Calculations on a neutral vacant S site (Va_{S}) (next to 4 Cd) in MgCd₃S₂Se₂ [Amm2] (32-atom simulation cell, with respect to the elemental phases) with PBEsol yield a formation energy of 2.64 eV. Calculations on a neutral Sb vacancy (next to 3 Ga and 1 In) in In2GaPSb2 [P3m1] (24-atom cell, from the pure elements) with r²SCAN+D3(BJ) yield a formation energy of 3.01 eV.